First-principles data

Crystal; Symmetry; Theory; Remark; Energy of formation [eV per atom]
SrLa3Al8; #156; DFT-LDA; doubtful: it includes the strain energy of another functional's geometry; -0.42
V5Mo2; #166; RPA@r²SCAN; -; -0.08
Y2Pt3NiAl2; #156; HSE06 hybrid DFT; doubtful: it includes the strain energy of another functional's geometry; -1.16
Zr2AgZn; Pmm2; HSE06 hybrid DFT; doubtful: it includes the strain energy of another functional's geometry; -0.07
BaSrNF; R3m; DFT-LDA; -; -2.02
Cs2SeF2Br3Cl; Fmm2; r2SCAN meta-GGA; -; -1.60
Hf2TaNbSiGe; #15; DFT (PBEsol); doubtful: it relaxed to a cell whose proportions differ from the given one's by over 8%; -0.68
CaMg2P2; #164; vdW-DF3-opt1; -; -1.04